C4H11NO2S (Pmn21), +1.12% shear strain between [100] and [001]
functional: HISS
effective mass of electrons: 1.06 mₑ

SnGe2STe2 (P-3m1), at 3 GPa
functional: DFT (PBEsol)
atomic volume: 24 Å3/atom